First-principles data

zinc monoxide (ZnO) (R3m) by r2SCAN → average Zn Bader charge 1.28 e, average O Bader charge -1.28 e
intermetallic Zr5Ru4Ag (P4/mmm) by r2SCAN → average Zr Bader charge 1.51 e, average Ru Bader charge -1.60 e, average Ag Bader charge -1.15 e